Computed values

tetragonal CoZrSbO6 in #102 / r2SCAN+U / highest phonon frequency 796 cm-1 / mean phonon frequency 372 cm-1 / Debye temperature of the mean phonon frequency 714 K / widest phonon gap 0 cm-1 / zero point energy 69.2 meV/atom / isochoric specific heat at 298 K 0.459 J/(g K)